Q: What does DFT-r2SCAN give for LiSi<sub>2</sub>As<sub>3</sub> (space group No. 9)?
A: The electric field gradient (EFG) V<sub>zz</sub> at lithium nuclei is -0.065 ×10²¹ V/m², the Li-site field-gradient asymmetry parameter is 0.57, the magnitude of e²qQ/h at the Li site is 0.063 MHz and the highest nuclear quadrupole resonance frequency of lithium is 0.033 MHz.

Task: estimate the DFT-r2SCAN result for Ti<sub>8</sub>SnBi<sub>2</sub> (space group No. 12).
Answer: electric field gradient (EFG) V<sub>zz</sub> at tin nuclei 4.38 ×10²¹ V/m², Sn-site field-gradient asymmetry parameter 0.98, electric field gradient (EFG) V<sub>zz</sub> at bismuth nuclei 10.6 ×10²¹ V/m², Bi-site field-gradient asymmetry parameter 0.74, magnitude of e²qQ/h at the Bi site 108 MHz and highest nuclear quadrupole resonance frequency of bismuth 17.1 MHz

Q: What does DFT-r2SCAN give for Mg<sub>2</sub>TiZn<sub>3</sub> (space group No. 123)?
A: The electric field gradient (EFG) V<sub>zz</sub> at magnesium nuclei is -0.12 ×10²¹ V/m², the Mg-site field-gradient asymmetry parameter is 0.00, the magnitude of e²qQ/h at the Mg site is 0.573 MHz, the highest nuclear quadrupole resonance frequency of magnesium is 0.172 MHz, the electric field gradient (EFG) V<sub>zz</sub> at titanium nuclei is 3.72 ×10²¹ V/m² and the Ti-site field-gradient asymmetry parameter is 0.00.

Task: estimate the DFT-r2SCAN result for Zr<sub>4</sub>V<sub>4</sub>Ni<sub>3</sub>Ru (space group No. 38).
Answer: electric field gradient (EFG) V<sub>zz</sub> at ruthenium nuclei -4.88 ×10²¹ V/m², Ru-site field-gradient asymmetry parameter 0.88, magnitude of e²qQ/h at the Ru site 54.2 MHz and highest nuclear quadrupole resonance frequency of ruthenium 14.6 MHz

Q: What does DFT-r2SCAN give for Fe<sub>2</sub>Co<sub>7</sub>Ni (space group No. 12)?
A: The electric field gradient (EFG) V<sub>zz</sub> at iron nuclei is -1.34 ×10²¹ V/m², the Fe-site field-gradient asymmetry parameter is 0.09, the electric field gradient (EFG) V<sub>zz</sub> at nickel nuclei is -0.98 ×10²¹ V/m², the Ni-site field-gradient asymmetry parameter is 0.47, the magnitude of e²qQ/h at the Ni site is 3.82 MHz and the highest nuclear quadrupole resonance frequency of nickel is 1.98 MHz.

Q: What does DFT-r2SCAN give for Ba8PdAu2N (space group Cmmm)?
A: The electric field gradient (EFG) V<sub>zz</sub> at nitrogen nuclei is -0.38 ×10²¹ V/m², the N-site field-gradient asymmetry parameter is 0.89, the magnitude of e²qQ/h at the N site is 0.189 MHz and the highest nuclear quadrupole resonance frequency of nitrogen is 0.184 MHz.

Task: estimate the r²SCAN+rVV10 result for BaAg2AsTe4 (space group I222).
Answer: electric field gradient (EFG) V<sub>zz</sub> at silver nuclei -11.2 ×10²¹ V/m², Ag-site field-gradient asymmetry parameter 0.32, electric field gradient (EFG) V<sub>zz</sub> at barium nuclei -2.61 ×10²¹ V/m², Ba-site field-gradient asymmetry parameter 0.18, magnitude of e²qQ/h at the Ba site 14.9 MHz and highest nuclear quadrupole resonance frequency of barium 7.49 MHz

Task: estimate the r²SCAN+rVV10 result for C<sub>24</sub>H<sub>16</sub>Cd<sub>2</sub>N<sub>14</sub>O<sub>6</sub> (space group No. 2).
Answer: electric field gradient (EFG) V<sub>zz</sub> at cadmium nuclei 4.33 ×10²¹ V/m² and Cd-site field-gradient asymmetry parameter 0.76

Q: What does DFT-r2SCAN give for Na2MnAlS4 (space group I-4)?
A: The electric field gradient (EFG) V<sub>zz</sub> at manganese nuclei is 2.67 ×10²¹ V/m², the Mn-site field-gradient asymmetry parameter is 0.04, the magnitude of e²qQ/h at the Mn site is 21.3 MHz, the highest nuclear quadrupole resonance frequency of manganese is 6.38 MHz, the electric field gradient (EFG) V<sub>zz</sub> at aluminum nuclei is 1.11 ×10²¹ V/m² and the Al-site field-gradient asymmetry parameter is 0.01.

Task: estimate the DFT-r2SCAN result for Ho<sub>2</sub>O<sub>2</sub>(CN<sub>2</sub>) (space group No. 164).
Answer: electric field gradient (EFG) V<sub>zz</sub> at carbon nuclei -4.24 ×10²¹ V/m², C-site field-gradient asymmetry parameter 0.00, electric field gradient (EFG) V<sub>zz</sub> at oxygen nuclei -0.70 ×10²¹ V/m², O-site field-gradient asymmetry parameter 0.00, magnitude of e²qQ/h at the O site 0.434 MHz and highest nuclear quadrupole resonance frequency of oxygen 0.130 MHz

Task: estimate the DFT-r2SCAN result for Ta<sub>6</sub>AlSi (space group No. 200).
Answer: electric field gradient (EFG) V<sub>zz</sub> at tantalum nuclei 17.8 ×10²¹ V/m², Ta-site field-gradient asymmetry parameter 0.52, magnitude of e²qQ/h at the Ta site 1364 MHz, highest nuclear quadrupole resonance frequency of tantalum 284 MHz, electric field gradient (EFG) V<sub>zz</sub> at aluminum nuclei 0.00 ×10²¹ V/m² and electric field gradient (EFG) V<sub>zz</sub> at silicon nuclei 0.00 ×10²¹ V/m²

Task: estimate the DFT-r2SCAN result for Y<sub>6</sub>P<sub>5</sub>Se (space group No. 12).
Answer: electric field gradient (EFG) V<sub>zz</sub> at selenium nuclei 0.14 ×10²¹ V/m² and Se-site field-gradient asymmetry parameter 0.64

Task: estimate the r²SCAN+U+rVV10 result for Ag3MnCl7 (space group Cm).
Answer: electric field gradient (EFG) V<sub>zz</sub> at manganese nuclei -0.64 ×10²¹ V/m², Mn-site field-gradient asymmetry parameter 0.68, magnitude of e²qQ/h at the Mn site 5.12 MHz and highest nuclear quadrupole resonance frequency of manganese 1.43 MHz

Task: estimate the DFT-r2SCAN result for CuCoTiS4 (space group Imma).
Answer: electric field gradient (EFG) V<sub>zz</sub> at copper nuclei -2.28 ×10²¹ V/m², Cu-site field-gradient asymmetry parameter 0.83, magnitude of e²qQ/h at the Cu site 12.1 MHz, highest nuclear quadrupole resonance frequency of copper 6.71 MHz, electric field gradient (EFG) V<sub>zz</sub> at cobalt nuclei -0.73 ×10²¹ V/m² and Co-site field-gradient asymmetry parameter 0.19

Task: estimate the r²SCAN+rVV10 result for Sn<sub>2</sub>SeS<sub>3</sub> (space group No. 6).
Answer: electric field gradient (EFG) V<sub>zz</sub> at selenium nuclei -5.43 ×10²¹ V/m² and Se-site field-gradient asymmetry parameter 0.47

Q: What does DFT-r2SCAN give for Tl<sub>2</sub>ReF<sub>6</sub> (space group No. 164)?
A: The electric field gradient (EFG) V<sub>zz</sub> at fluorine nuclei is 10.5 ×10²¹ V/m² and the F-site field-gradient asymmetry parameter is 0.12.

Q: What does r²SCAN+U give for monoclinic B4CuLi2O10Pb2 (space group #15)?
A: The electric field gradient (EFG) V<sub>zz</sub> at lithium nuclei is 0.197 ×10²¹ V/m², the Li-site field-gradient asymmetry parameter is 0.77, the magnitude of e²qQ/h at the Li site is 0.191 MHz, the highest nuclear quadrupole resonance frequency of lithium is 0.104 MHz, the electric field gradient (EFG) V<sub>zz</sub> at lead nuclei is -41.1 ×10²¹ V/m² and the Pb-site field-gradient asymmetry parameter is 0.54.

Q: What does r²SCAN+rVV10 give for VOF<sub>3</sub> (space group No. 14)?
A: The electric field gradient (EFG) V<sub>zz</sub> at vanadium nuclei is -4.01 ×10²¹ V/m², the V-site field-gradient asymmetry parameter is 0.77, the magnitude of e²qQ/h at the V site is 5.04 MHz, the highest nuclear quadrupole resonance frequency of vanadium is 1.01 MHz, the electric field gradient (EFG) V<sub>zz</sub> at oxygen nuclei is -2.30 ×10²¹ V/m² and the O-site field-gradient asymmetry parameter is 0.82.

Task: estimate the r²SCAN+rVV10 result for K<sub>2</sub>Pb<sub>3</sub>(CO<sub>3</sub>)<sub>3</sub>F<sub>2</sub> (space group No. 194).
Answer: electric field gradient (EFG) V<sub>zz</sub> at potassium nuclei -2.42 ×10²¹ V/m², K-site field-gradient asymmetry parameter 0.00, magnitude of e²qQ/h at the K site 3.53 MHz, highest nuclear quadrupole resonance frequency of potassium 1.77 MHz, electric field gradient (EFG) V<sub>zz</sub> at fluorine nuclei 7.09 ×10²¹ V/m² and F-site field-gradient asymmetry parameter 0.00

Q: What does r²SCAN+rVV10 give for La5SeS4 (space group Immm)?
A: The electric field gradient (EFG) V<sub>zz</sub> at selenium nuclei is -1.86 ×10²¹ V/m² and the Se-site field-gradient asymmetry parameter is 0.24.

Q: What does r²SCAN+rVV10 give for KMgI2Cl (space group P21/m)?
A: The electric field gradient (EFG) V<sub>zz</sub> at potassium nuclei is 1.46 ×10²¹ V/m², the K-site field-gradient asymmetry parameter is 0.68, the magnitude of e²qQ/h at the K site is 2.12 MHz, the highest nuclear quadrupole resonance frequency of potassium is 1.14 MHz, the electric field gradient (EFG) V<sub>zz</sub> at magnesium nuclei is -1.12 ×10²¹ V/m² and the Mg-site field-gradient asymmetry parameter is 0.27.

Q: What does DFT-r2SCAN give for Y2Pd2In (space group Immm)?
A: The electric field gradient (EFG) V<sub>zz</sub> at indium nuclei is 7.31 ×10²¹ V/m², the In-site field-gradient asymmetry parameter is 0.73, the magnitude of e²qQ/h at the In site is 136 MHz and the highest nuclear quadrupole resonance frequency of indium is 21.7 MHz.

Task: estimate the DFT-r2SCAN result for V<sub>2</sub>Rh<sub>5</sub>Ga (space group No. 55).
Answer: electric field gradient (EFG) V<sub>zz</sub> at vanadium nuclei -0.88 ×10²¹ V/m², V-site field-gradient asymmetry parameter 0.58, magnitude of e²qQ/h at the V site 1.11 MHz, highest nuclear quadrupole resonance frequency of vanadium 0.230 MHz, electric field gradient (EFG) V<sub>zz</sub> at gallium nuclei 3.49 ×10²¹ V/m² and Ga-site field-gradient asymmetry parameter 0.02

Task: estimate the DFT-r2SCAN result for BaZr<sub>2</sub>As<sub>2</sub>O (space group No. 123).
Answer: electric field gradient (EFG) V<sub>zz</sub> at barium nuclei -0.02 ×10²¹ V/m², electric field gradient (EFG) V<sub>zz</sub> at zirconium nuclei 14.2 ×10²¹ V/m², Zr-site field-gradient asymmetry parameter 0.27, magnitude of e²qQ/h at the Zr site 60.6 MHz, highest nuclear quadrupole resonance frequency of zirconium 17.9 MHz and electric field gradient (EFG) V<sub>zz</sub> at arsenic nuclei -2.39 ×10²¹ V/m²